According to GGA-PBEsol, NiAl2B6 (C2/m) has an average of the 12 shortest interatomic distances from the Ni site of 2.342 Å. According to GGA-PBEsol, intermetallic Mn2IrNi (C2/m, #12) has an average of the 12 shortest interatomic distances from the Ni site of 2.554 Å.